Calculations on the P_Ni substitutional defect at the (011) twin boundary in MnP-type NiSi (substituting on the most open Ni site, one solute atom per 0.66 nm²) with r²SCAN (remark: not checked against measurements) yield a segregation energy relative to a substitutional site in bulk NiSi (negative = favorable segregation) of -0.09 eV.